Computed values

Within HSE06, Ge3Si11 (space group R3m) (+1.6% uniaxial deformation along [1-100]) is found to have a calculated band gap of 1.00 eV.

Within OFR2, MnRu2Bi (space group Fm-3m) is found to have a calculated band gap of 0.00 eV.